Simulation summary

* potassium lanthanum beryllium nitride (KLaBe4N4) [P4/mcc, tetragonal]: DFT-r2SCAN heat of formation -1.11 eV per atom
* calcium copper sulfide (CaCu2S2) [P-3m1, trigonal]: DFT-r2SCAN heat of formation -1.10 eV per atom